CuS2 (C2/m) by r2SCAN => shortest S–S distance 2.02 Å, NN Cu–S separation 2.39 Å
SrLaIr4 (F-43m) by r2SCAN => atomic volume 19.0 Å^3/atom